DFT results

Within DFT-PBEsol, MgGa2SSe3 (space group P1) (+1% uniaxial strain along [001]) is found to have an energy relative to the unstrained structure of 0.361 meV/atom and a σ (uniaxial, tension positive) of 0.517 GPa.